Simulation summary

- orthorhombic Rh₂CaO₄ (space group Pnma): a search for surface states (r2SCAN) (remark: may differ on a face or cut of like energy) computed reach of empty surface states into the gap 0.33 eV, computed reach of filled surface states into the gap 0.36 eV, computed part of the gap that surface states fill 0.69 eV
- In3GaO6 (space group R-3): a search for surface states (r2SCAN) (remark: may differ on a face or cut of like energy) computed reach of empty surface states into the gap 0.17 eV, computed reach of filled surface states into the gap 0.86 eV, computed part of the gap that surface states fill 1.03 eV